Calculated properties

Task: estimate the PBEsol result for Si2CN4 [Aea2] (-1% uniaxial deformation along [010]).
Answer: mean electron mass 1.04 m_e

Q: What does mBJ give for NaBaZnSb [F-43m] (same cell size and shape as NaBaHgSb)?
A: The mean electron mass is 0.25 m_e.

Task: estimate the mBJ result for Cd2LuSbO6 [C2/m] (same cell size and shape as Ca2LuSbO6).
Answer: mean electron mass 0.34 m_e

Q: What does PBEsol give for Pb3Cd2S4Se [R3m] (remark: doubtful)?
A: The mean electron mass is 0.20 m_e.

Task: estimate the PBEsol result for Pb2Cd2BeSe5 [Cm].
Answer: mean electron mass 0.77 m_e

Q: What does rev-vdW-DF2 give for α-N [Pa-3] (at 1 GPa) (remark: doubtful: the pseudopotential, basis or grid may have caused an error)?
A: The mean electron mass is 1.51 m_e.

Q: What does HSE06 give for BeCdSnO4 [I-4]?
A: The mean electron mass is 0.31 m_e.

Q: What does r2SCAN give for wurtzite-stannite MgCu2SiS4 ((001) biaxial strain, ε_∥ = +1%, ε_⊥ = 0)?
A: The mean electron mass is 0.27 m_e.

Task: estimate the MS2 result for AgNaIn2Te4 [I-42m].
Answer: mean electron mass 0.10 m_e

Q: What does vdW-DF2 give for Sr2ScNbO6 [P4/mbm] (remark: doubtful)?
A: The mean electron mass is 0.49 m_e.

Task: estimate the GFN1-xTB (tight binding) result for WSSe [Pm] (+2.25% strain along [001], no Poisson relaxation) (remark: doubtful: it relaxed to a cell whose proportions differ from the given one's by over 8%).
Answer: mean electron mass 0.73 m_e

Task: estimate the r2SCAN+D3(BJ) result for laughing gas [Pnma] (sheared by +1.12% between the [001] and [100] axes).
Answer: mean electron mass 1.89 m_e

Q: What does HSE06 give for In2Al4As5Sb [P3m1]?
A: The mean electron mass is 0.11 m_e.

Task: estimate the rVV10 result for C2H6O6 [P21/c] (at 6 GPa) (remark: doubtful).
Answer: mean electron mass 4.30 m_e

Task: estimate the LDA result for chalcopyrite ZnSiP2 [I-42d] (+0.8% biaxial strain in the (001) plane).
Answer: mean electron mass 0.36 m_e
Measurements on unstrained ZnSiP2 (I-42d) find an electron mass of 0.11 m_e.

Task: estimate the r2SCAN result for Ca2Hf2S3O3 [Fmm2] (on the lattice of Ca2Ti2S3O3).
Answer: mean electron mass 0.58 m_e